Compound  Space group  Case  Functional  Remark  Result
Cu2HgSnS2Se2  Fmm2  -  GGA-PBEsol  -  ΔE_f -0.29 eV/atom
Mg4HgO5  I4/m  -  LAK  -  volume per atom 10.7 Å^3/atom
orthorhombic InGa3Al2P6  C222, No. 21  -  GGA-PBEsol  without LO-TO splitting  highest-frequency Γ mode without LO–TO splitting 428 cm^-1
monoclinic LaYPd2O5  Pm, No. 6  -  SCAN+rVV10  doubtful  directionally averaged hole effective mass (harmonic mean) 4.288 m0
cubic TaNiCo4  F-43m, No. 216  -  LDA  -  DOS near E_F (about ±0.4 eV) 1.587 states/eV per atom; electron spin polarization in an energy window around E_F -47.83 %; largest single-site spin moment (m_max) 0.879 Bohr magnetons
Os3As2  P-3m1  +3% shear strain between [0001] and [11-20]  r²SCAN  -  DOS near E_F (about ±0.2 eV) 0.656 states/eV per atom; ΔE vs. the undeformed cell 4.241 meV atom⁻¹; shear stress component 2.875 GPa
hexagonal W2RhC  P63/mmc, No. 194  -  OFR2  -  DOS near E_F (about ±0.2 eV) 0.601 states/eV per atom
tetragonal W2MoPt  P4/mmm, No. 123  -  r²SCAN  -  ρ_0λ along c 6.655 10⁻¹⁶ Ω m²
tetragonal PdPt2Cu  P4/mmm, No. 123  -  EAM (force field)  -  volume per atom 13.9 Å^3/atom
Mg5Li  P-62m  on the lattice of Mg5Zn  GGA-PBEsol  -  DOS near E_F (about ±0.2 eV) 0.325 states/eV per atom; direction-averaged Drude plasma frequency 6.176 eV; ħω_p,ab 6.003 eV; ħω_p,c 6.510 eV; direction-averaged resistivity scaling figure of merit (ρ_0λ) 12.53 10⁻¹⁶ Ω m²; in-plane ρ_0 × λ (⊥ c) 13.21 10⁻¹⁶ Ω m²
tetragonal HfIn2Al  I-4m2, No. 119  -  HISS  -  min. optical phonon freq. at Γ (imag. as negative) 74.11 cm^-1
hexagonal MgCN2 (magnesium cyanamide)  P63/mmc, No. 194  -  HSE06+BSE  -  binding energy E_b of the lowest-energy direct exciton 1.309 eV; 589 nm refractive index with excitonic contributions included 1.985
trigonal Ti6Sc2O  P-3m1, No. 164  -  MACE-MPA-0 (machine-learned potential)  -  G_VRH 41.28 GPa; VRH Young's modulus 109.8 GPa; second-order elastic constant C11 156.9 GPa; second-order elastic constant C12 99.51 GPa; second-order elastic constant C13 67.78 GPa; second-order elastic constant C33 182.6 GPa
In4NAs3  Pmm2  -  SevenNet-l3i5 (machine-learned potential)  -  ΔE_f -0.06 eV/atom
tetragonal Fr2AsOCl4F  I4mm, No. 107  ε_[001] = -2.4%, uniaxial  HSE  without LO-TO splitting  highest-frequency Γ mode without LO–TO splitting 873 cm^-1
TiNb2Sb  P42/mmc  -  GGA-PBEsol  -  volume per atom 17.7 Å^3/atom
B2 LaTl  -  -  GGA-PBEsol  -  DOS near E_F (about ±0.4 eV) 0.893 states/eV per atom
cubic Dy4Ni4BiSb3  P-43m, No. 215  -  HSE  -  magnetic moment 1.66 μ_B/atom
tetragonal CdZnGeSe4  I-4, No. 82  ε_[100] = +2.4%, uniaxial  GGA-PBEsol  doubtful  ε(0) 12.0
In5GaSe3S3  P3m1  +2.25% biaxial strain in the (0001) plane, other dimensions held  HSE06+D3(BJ)  without LO-TO splitting  highest-frequency Γ mode without LO–TO splitting 282 cm^-1
trigonal CsLiTeCl6  P312, No. 149  at 8 GPa  r²SCAN  -  volume per atom 24.6 Å^3/atom
cubic Sr2HfAlO6  Fm-3m, No. 225  -  HISS  -  DOS near E_F (about ±0.2 eV) 0.386 states/eV per atom
orthorhombic SnPb3STeSe2  Pmm2, No. 25  ε_[100] = +2%, uniaxial  GGA-PBEsol  -  computed band gap 0.00 eV
monoclinic Rb2K3NaF6  C2, No. 5  -  r²SCAN  doubtful  directionally averaged hole effective mass (harmonic mean) 5.129 m0